| Formula | Case | Functional | Remark | ⁴⁷Ti anisotropic hyperfine coupling b (A∥ = a + 2b) [MHz] |
|---|---|---|---|---|
| m-HfO2 | C_O-Ti_Hf pair, charge -1, spin 1/2, on the O site with 4 Hf at a mean 2.20 Å, about C1 symmetry, nucleus: Ti with 6 O at 1.93 to 2.36 Å and 1 C at 1.98 Å, part of the defect, 1.98 Å from the atom with the most spin | DD-PBE0 on HSE06 geometries | transition-metal guests' couplings missed their lab check; this charge is never the stable one; the orbital term is left out, and may be large | -0.65 |